Q: What does AM05 give for HfTa5N6 in P-6m2?
A: The density of states N(E) averaged over approximately E$_{F}$ ± 0.4 eV is 0.210 states/eV per atom.

Task: estimate the PBE+D3 result for SnSiS$_{4}$ in C2 (remark: doubtful: it includes the strain energy of another functional's geometry).
Answer: formation energy -0.47 eV atom⁻¹

Task: estimate the PBEsol result for Ba$_{3}$Al$_{2}$TiO$_{8}$ in Cm (remark: doubtful).
Answer: harmonic mean of the directional hole effective masses 3.135 m_0

Task: estimate the MACE-MPA-0 (machine-learned potential) result for Zr$_{2}$HfN$_{3}$ in P$\bar{3}$m1.
Answer: C$_{44}$ 152.1 GPa, Poisson's ratio (Hill) 0.286, longitudinal wave velocity of the polycrystalline aggregate 6.824 km/s, transverse sound velocity v$_{t}$ of the polycrystalline aggregate 3.738 km/s and Θ$_{D}$ (elastic) 541.2 K